DFT results

- one adsorbed iridium atom at a step with a triangular microfacet (B type) on the (111) surface of gold: r2SCAN+rVV10 (remark: this method missed its lab check on metal adatoms; the adatom is metastable, as it's lower once it enters or rearranges the surface; functionals disagree on its spin) adsorption energy at the step foot, relative to the free atom (negative = bound) -4.694 eV
- a single Fe adatom at an A step (with a square microfacet) of Cu(111): r2SCAN+rVV10 (remark: this method missed its lab check on metal adatoms) adsorption energy at the step foot, relative to the free atom (negative = bound) -3.711 eV